Computed values

hafnium zirconium vanadium nitride (HfZr2VN4) [Pmm2]
functional: DFT (PBEsol)
E_form: -1.7 eV/atom